First-principles data

| formula | system | theory | remark | position of the maximum in the electron ionisation cross-section [eV] |
|---|---|---|---|---|
| gaseous SnH2(OH) | name: dihydrido(hydroxo)tin | binary-encounter-Bethe (BEB) theory on G0W0 levels//ωB97X-D3(BJ) | not checked against measurements | 68 |